{"compound": "monoclinic ordered In0.2Ga0.8As", "space_group": "P21", "method": "r2SCAN+rVV10", "atomic volume [A^3/atom]": 23.5}